DFT results

Calculations on LaInGa [P-6m2] (-1.5% biaxial strain in the (10-10) plane) with PBEsol yield a DOS near EF (about ±0.2 eV) of 0.576 states/eV per atom, an avg. Fermi velocity vF of 4.883 10⁵ m/s, a ΔE vs. the undeformed cell of 5.187 meV per atom and a mean in-plane stress σ∥ (positive = tensile) of -2.024 GPa.

With PBE+D3(BJ), we obtain for In4PAsSb2 [#8] (+2% (001) biaxial strain) (remark: doubtful) a DOS near EF (about ±0.2 eV) of 0.036 states/eV per atom.